First-principles data

clean Ru(0001), reaction AlMe2* → AlMe* + Me* (further dissociation; following AlMe3 → AlMe2* + Me*; the grafted Al is bonded to three Ru of the surface), surface supercell of 1.01 nm² / RPBE//r²SCAN+rVV10 (remark: not checked against measurements; a ligand had already left the adsorbed group, unlike in the equation; other bonds change too; the starting fragment isn't quite the equation's; the surface rearranged as it relaxed) / net energy change on reaction, ΔE: 1.05 eV
reaction Mo(CH3)Cp2Cl* → MoCp2Cl* + CH3* on Mo(110) / RPBE//rev-vdW-DF2 (remark: this method puts whole depositions too far uphill) / reaction energy at infinite separation of the adsorbed species: -0.44 eV
(110)-oriented silicon terminated with one hydrogen per topmost surface atom, reaction Si-H* + BCl3 → Si-BCl2* + HCl, supercell area of 1.25 nm² / r²SCAN+rVV10 (remark: not checked against measurements) / adsorbed-product state energy with respect to the isolated reactants: 0.69 eV / ΔE, separated reactants → separated products: 0.84 eV / desorption energy E$_{des}$ of the gas-phase product: 0.15 eV
BPSG with an atomic ratio B:P:Si = 3:2:14 (modeled as Si$_{28}$B$_6$P$_4$O$_{75}$), reaction B-O + H2 → B-H + H-O of one molecule with one B-O bond, single site picked for low TS energy, d(B–O) = 1.37 Å, attacked B coordination 3 O, leaving O coordination 1 B + 1 Si, ∠B–O–Si = 129° / rev-vdW-DF2 on r²SCAN+rVV10 geometries (remark: the same calculation in r2SCAN+rVV10 missed its lab check on reaction energies; the glass is a bond-switching model) / product-state energy with the free molecule plus empty glass as the zero of energy (negative = more stable): 0.55 eV
reaction AlH(dmap)* → AlH* + dmap* on Cu(111), dmap: 1-dimethylamino-2-propoxide / RPBE//rev-vdW-DF2 (remark: this method puts whole depositions too far uphill) / reaction energy at infinite separation of the adsorbed species: 2.03 eV
clean Si(001)-2×1, strained by +3.0% in its plane, with its top layer of Sb, reaction 2 Sb (top layer) → Sb2(g) + a dimer vacancy (desorption of a group V dimer) at the two atoms of one dimer (bare Sb and bare Sb), surface supercell of 2.51 nm² / r²SCAN+rVV10 (remark: not checked against measurements; for the first to leave a perfect terrace) / ΔE to the non-interacting products (reaction energy): 6.04 eV
the reaction COOH* → COH* + O* on Co(0001) / r²SCAN+rVV10//rev-vdW-DF2 (remark: not checked against measurements) / reaction energy at infinite separation of the adsorbed species: -0.12 eV
a-SiO$_2$ (4.1 OH/nm²), reaction O-H* + HfCp(NMe2)3 → O-Hf(C5H5)(NMe2)2* + HNMe2 (HfCp(NMe2)3 = (cyclopentadienyl)tris(dimethylamido)hafnium) at a full inhibitor layer of HCOOH (bound by HCOOH + OH* → CHO2* + H2O; 4.1 per nm²), less one molecule per cell,, supercell area of 1.45 nm² / ωB97M-V//r²SCAN+rVV10 (remark: not checked against measurements; one patch of a glass that a learned potential made; other bonds change too; the slab has a lower form) / adsorbed-product state energy with respect to the isolated reactants: -2.11 eV / ΔE, separated reactants → separated products: -1.64 eV
reaction SiClOH* → OH* + SiCl* on Ru/Si-terminated CsCl-type RuSi(110) / RPBE//rev-vdW-DF2 (remark: not checked against measurements) / reaction energy at infinite separation of the adsorbed species: 0.71 eV
surface step TiCl$_2$* + H* ⟶ TiCl* + HCl* on C54-type TiSi$_2$(111) terminated by Si / RPBE//rev-vdW-DF2 (remark: this method puts whole depositions too far uphill) / reaction energy at infinite separation of the adsorbed species: 0.85 eV
reaction AlH(N(CH3)2)* → Al(N(CH3)2)* + H* on Al-terminated Al3Ti(110) / rev-vdW-DF2 (remark: this method puts whole depositions too far uphill) / reaction energy at infinite separation of the adsorbed species: 0.50 eV
reaction AlH(acac)* → Al(acac)* + H* on Al-terminated RuAl(100), acac: acetylacetonate / r²SCAN+rVV10//rev-vdW-DF2 (remark: this method puts whole depositions too far uphill) / reaction energy at infinite separation of the adsorbed species: 1.07 eV
a-Si$_3$N$_4$ substrate with 4.3 NH$_2$ and 4.3 NH per nm² after the Mo(cht)(CO)$_3$ precursor has reacted to give surface-bound Mo(cht)(CO)$_2$ and free CO, reaction Mo(cht)(CO)2* + H2 → MoH(cht)(CO)2* + H* (with that H on an atom that held the fragment), supercell area of 1.16 nm² / rev-vdW-DF2//r²SCAN+rVV10 (remark: not checked against measurements; its edge-sharing tetrahedra may be unusually reactive; one patch of a glass that a learned potential made; other bonds change too; the reference surface relaxed to a lower form; the slab has a lower form) / adsorbed-product state energy with respect to the isolated reactants: 0.50 eV
native cobalt oxide, modelled as wurtzite CoO(0001) with 5.7 bridging OH/nm², reaction pyridine → C5H4N* + H* (by C-H scission), supercell area of 1.40 nm² / HSE06-D3(BJ)//r²SCAN+rVV10 (remark: not checked against measurements; other bonds change too) / adsorbed-product state energy with respect to the isolated reactants: -0.66 eV
surface reaction SiHCl$_3$(a) → SiCl$_3$(a) + H(a) on the Si termination of hexagonal MoSi$_2$(10$\bar{1}$1) / RPBE//rev-vdW-DF2 (remark: not checked against measurements) / reaction energy at infinite separation of the adsorbed species: -0.39 eV
bare Si(001)-2×1 surface, reaction NH3(g) → NH2* + H* (dissociative adsorption) at the two atoms of one dimer (bare Ge and bare Ge), surface supercell of 2.36 nm² / HSE06-D3(BJ)//r²SCAN+rVV10 (remark: not checked against measurements) / ΔE$_{rxn}$ from the separated reactants to the product: -1.00 eV
HCO(ads) → CO(ads) + H(ads) on Rh(111) with a preadsorbed CO density of 6.0 nm⁻², A = 1.01 nm² / RPBE//rev-vdW-DF2 (remark: not checked against measurements) / reaction energy at infinite separation of the adsorbed species: -1.01 eV
clean arsenic-terminated germanium (001) surface, 2×1, reaction 2 As (top layer) → As2(g) + a dimer vacancy (desorption of a group V dimer) at the two atoms of one dimer (bare As and bare As), surface supercell of 2.56 nm² / rev-vdW-DF2//r²SCAN+rVV10 (remark: not checked against measurements; for the first to leave a perfect terrace) / ΔE to the non-interacting products (reaction energy): 4.61 eV
dissociation of adsorbed H$_2$ into 2 H adatoms on the Al-terminated Al$_3$Ta(110) surface / rev-vdW-DF2 (remark: not checked against measurements) / reaction energy at infinite separation of the adsorbed species: 0.18 eV
cleavage of boron from surface-bound BBB, with B2 and B both staying adsorbed, on tetragonal WSi$_2$(112) terminated by silicon / RPBE//rev-vdW-DF2 (remark: not checked against measurements; an adsorbed atom has sunk below the surface) / reaction energy at infinite separation of the adsorbed species: 0.39 eV
clean GaAs(001)-c(4×4)β, strained by −3.0% in its plane, reaction 2 As (top layer) → As2(g) + a dimer vacancy (desorption of a group V dimer) at the two atoms of one dimer (bare As and bare As), middle dimer of the dimer group, 1.20 nm² slab cell / r²SCAN+rVV10 (remark: not checked against measurements; for the first to leave a perfect terrace) / ΔE to the non-interacting products (reaction energy): 4.90 eV
breakdown of CHCCH already adsorbed on N/Ti-terminated TiN(100) into CHC* and CH* / rev-vdW-DF2 (remark: not checked against measurements) / reaction energy at infinite separation of the adsorbed species: 1.27 eV
a-HfO$_2$ (6.7 OH/nm²), reaction Hf(NMe2)4 → HfC8H24N4(H)* (in which the surface's O-H bond parts, with what it took from the surface in brackets; Hf(NMe2)4 = tetrakis(dimethylamido)hafnium) at a full inhibitor layer of methoxytrimethylsilane (bound by SiMe3(OMe) + H* → SiC3H9* + CH4O; 2.5 per nm²), less one molecule per cell,, supercell area of 1.19 nm² / r²SCAN+rVV10 (remark: not checked against measurements; one patch of a glass that a learned potential made) / adsorbed-product state energy with respect to the isolated reactants: -1.35 eV
decomposition of chemisorbed or physisorbed CH$_2$OH to surface-bound HCHO and H on Ni/Si-terminated NiSi(111) / rev-vdW-DF2 (remark: not checked against measurements) / reaction energy at infinite separation of the adsorbed species: -1.04 eV